MgSc₂I₆ (C2/m, No. 12); r²SCAN+rVV10; energy of formation: -1.28 eV per atom